Q: What does r2SCAN meta-GGA give for a neutral O vacancy (site 1 of 4) in ZrVO4 (space group C2/m) (36-atom cell, from the pure elements)?
A: The formation energy is 5.6 eV.